First-principles data

We ran HSE06-D3(BJ)//r2SCAN+rVV10 on the etch step (*Si)SiI3 + I(g) → *Si• + SiI4(g) (I• breaking the last Si-Si back bond; once the site has reacted with 2 HI) on (2×1)-reconstructed Si(100) carrying one H on every dimer atom (1.18 nm² slab cell) (remark: not checked against measurements; its electronic state is in doubt; other bonds change too; without the halogen atom's spin-orbit coupling) and found that its reaction energy (from the separated reactants to the adsorbed products, before desorption) is -1.27 eV.

When (cyclopentadienyl)trimethoxohafnium adsorbed on amorphous HfO$_2$ with 6.7×10¹⁴ OH/cm² (supercell area 1.19 nm², p$_{gas}$ = 10 Pa) is calculated with transition-state theory on HSE06-D3(BJ)//r2SCAN+rVV10 (remark: not checked against measurements; one patch of a glass that a learned potential made), the log10 of the equilibrium fractional coverage by the intact molecule, ignoring reactions (250 °C) is 0.0.

When substitutional silver on the silicon site (Ag$_{Si}$) in alpha-Si$_3$N$_4$ (Wyckoff 6c, CN = 4 (N), d$_{avg}$ = 1.74 Å) is calculated with G0W0@r2SCAN + r2SCAN relaxation energies (remark: less sure for a partly filled d or f shell; an unsure finite-size correction; the host's gap may be too narrow; not converged with the cell's size; not checked against measurements), the transition level above valence band (-2/-3) is 3.72 eV.

We ran ωB97M-V//ωB97X-D3(BJ) on gaseous CuCp (name: (cyclopentadienyl)copper) and found that its change in the cation's energy on relaxing from the neutral's geometry is -0.10 eV.

When substitutional Mg at a top-layer Ni site of the Ni-terminated δ-Ni$_2$Si(100) surface (unit cell with b < a < c) is calculated with r2SCAN+rVV10 on rescaled rev-vdW-DF2 geometries (remark: the same calculation in rev-vdW-DF2 missed its lab check on pure metals; run without spin, though it may be magnetic), the segregation energy (from the like site 4.4 Å deep, negative if this site is favored) is -1.63 eV.

When Si(OH)$_2$F–CH$_3$ + F⁻(aq) (Si–C cleavage, low-k OSG cluster model) (3 added explicit waters, c(etchant) = 1 mol/L, along the associative path) is calculated with r2SCAN-D4/SMD//B3LYP-D4 (remark: this method missed its lab check), the Gibbs energy of the reactant complex relative to the separated reactants (25 °C) is 6.7 kJ/mol, the Gibbs energy of the first transition state relative to the separated reactants (Si-F forms, 25 °C) is 31.9 kJ/mol, the Gibbs energy of the intermediate relative to the separated reactants (adduct, 25 °C) is 19.5 kJ/mol, the Gibbs energy of the second transition state relative to the separated reactants (Si-C breaks and 2 H transfers, 25 °C) is 151.7 kJ/mol and the Gibbs energy of the product complex relative to the separated reactants (25 °C) is -86.5 kJ/mol.

When substitutional mercury on the gallium site (Hg$_{Ga}$) in InGaZnO$_4$ (P2/m, No. 10) (Ga and Zn ordered in rows, charge 0, spin 1/2, about Cs symmetry, nucleus: O with 1 Ga at 1.93 Å, 2 Zn at 2.07 Å and 1 Hg at 2.18 Å, with the most spin) is calculated with DD-PBE0 on HSE06 geometries, the isotropic ¹⁷O hyperfine coupling a is -43.1 MHz, the axial ¹⁷O hyperfine coupling b (A∥ = a + 2b) is -44.4 MHz, the quadrupole coupling eQVzz/h of ¹⁷O is -4.37 MHz and the net spin on the atom (in its Voronoi cell) is 0.263 electrons.

We ran detailed balance with unit sticking on rev-vdW-DF2 on BH2N(C(CH3)(NCH3))(CH3) adsorbed on Ru(10-11) (remark: this method missed its lab check on binding energies) and found that its log10 of the desorption rate constant in s⁻¹ (200 °C) is -20.2, its log10 of the desorption rate constant in s⁻¹ (300 °C) is -13.1 and its log10 of the desorption rate constant in s⁻¹ (400 °C) is -8.1.

We ran rev-vdW-DF2 on the reaction Al(hfac)I* → Al(hfac)* + I* on Al-terminated θ-CuAl2(001) (hfac: hexafluoroacetylacetonate) (remark: this method missed its lab check) and found that its activation barrier from the adsorbed reactant is 0.64 eV.

We ran HSE06 on interstitial F in amorphous In-Ga-Zn oxide (In:Ga:Zn = 5:1:6) (at a site where it rests at charge -1 as a fluoride ion, with F bonded to Ga at 1.89 Å, Zn at 2.04 Å, In at 2.51 Å, Fermi level at the conduction band minimum, against ½F2) (remark: a learned potential made the glass; not checked against measurements; one site in one model) and found that its formation energy (charge -1) is -2.20 eV.

When C on Ge's site in zinc-blende GeSi (F-43m) (ordered model, neutral) is calculated with r2SCAN, the displacement of C from the lattice site is 0.00 Å.

We ran r2SCAN+rVV10 on Sn-substituted Hf$_{0.5}$Zr$_{0.5}$O$_2$ (monoclinic, P21/c) with a Sn cation fraction of 12.5% (0 GPa, Hf$_{14}$Zr$_{14}$Sn$_4$O$_{64}$ quasirandom supercell, single configuration) and found that its density is 7.896 g/cm³ and its effective polar phonon frequency is 345 cm-1.

We ran BEEF-vdW on rescaled rev-vdW-DF2 geometries on a substitutional Rh atom in the top layer of Ir(111) (remark: the same calculation in rev-vdW-DF2 missed its lab check on pure metals) and found that its substitution energy (Rh taken from solid Rh, Ir returned to solid Ir) is -0.15 eV and its segregation energy (from the like site 4.4 Å deep, negative if this site is favored) is -0.07 eV.

When the added Hf atom (originally bonded to 6 F) carrying 1 py (py = pyridine) on HfF4(100) with one added HfF4 unit (1.52 nm² cell) is calculated with r2SCAN+rVV10, the Bader charge of the Hf atom is 2.86 e, the total Bader charge of the ligands is 0.19 e, the outward displacement of the Hf atom is -0.04 Å, the length of the Hf atom's shortest bond to the surface is 1.97 Å and the number of the Hf atom's remaining bonds to the surface is 4.

We ran harmonic transition-state theory on optB88-vdW//rev-vdW-DF2 on dissociation of adsorbed cyclo[CH$_2$CH$_2$CH$_2$CH$_2$CH$_2$] into cyclo[CH$_2$CH$_2$CH$_2$CH$_2$CH]* and H* on Co(0001) (remark: the same calculation in rev-vdW-DF2 missed its lab check on barriers) and found that its log10 of the forward rate constant in s⁻¹ (200 °C) is 3.6, its log10 of the forward rate constant in s⁻¹ (300 °C) is 5.1, its log10 of the forward rate constant in s⁻¹ (400 °C) is 6.2, its log10 of the backward rate constant in s⁻¹ (300 °C, per site at unit coverages) is 7.5 and its log10 of the reaction probability per collision from the gas (300 °C) is -5.4.

We ran PBEsol on rescaled r2SCAN geometries on a substrate-free layer, 0.42 nm thick, parallel to the (101) plane of IrSi (Pnma, No. 62) (6-atomic-layer slab, both surfaces Ir-terminated, unrelaxed spacing of 0.21 Å to the subsurface Si layer, T = 300 K, transport along [010]) (remark: not checked against measurements; partly reconstructed from the ideal cut) and found that its ballistic conductance per width (Fermi level shifted by -0.2 eV) is 3.46 G₀/nm, its ballistic conductance per width (Fermi level shifted by -0.1 eV) is 3.50 G₀/nm, its ballistic conductance per width (Fermi level shifted by +0.1 eV) is 2.90 G₀/nm and its ballistic conductance per width (Fermi level shifted by +0.2 eV) is 3.19 G₀/nm.